Computed values

With transition-state theory on rev-vdW-DF2//r2SCAN+rVV10 (no better than guessing on published processes), we obtain for the initial uptake of (ethylcyclopentadienyl)(pyrrolyl)ruthenium with no inhibitor on clean cobalt (0001) versus OH-terminated amorphous SiO<sub>2</sub> (4.1 OH/nm²) (10 Pa precursor partial pressure) (remark: this method missed its lab check on sticking probabilities; first steps on ideal surfaces, not a film's selectivity; one patch of a glass that a learned potential made; the limits are for a further step that takes 1 s or no time; the slab has a lower form; this approach missed its lab check on selectivity; uptake on Co(0001) may be too high; uptake on SiO2 is rough) a lower limit of log_10[R<sub>uptake</sub>(Co(0001))/R<sub>uptake</sub>(SiO<sub>2</sub>)] at 150 °C of 0.0 and an orders of magnitude by which uptake on Co(0001) is faster than on SiO<sub>2</sub> at 150 °C, upper limit of 6.9.

With rev-vdW-DF2, we obtain for Ru/Si-terminated CsCl-type RuSi(110) with one Ru atom replaced by As at a depth of 2.2 Å (remark: this method missed its lab check on pure metals; metastable, as a structure with a displaced host atom lies lower) a substitutional incorporation energy (As source: gaseous AsH<sub>3</sub> minus 3/2 H<sub>2</sub>, Ru sink: crystalline Ru) of 2.69 eV and a segregation energy relative to the equivalent site 4.2 Å below the surface (negative if this site is favored) of -0.76 eV.